DFT results

* TiNb2N3 (P-6m2): r2SCAN meta-GGA (remark: without LO-TO splitting) highest-frequency Γ mode without LO–TO splitting 621 cm-1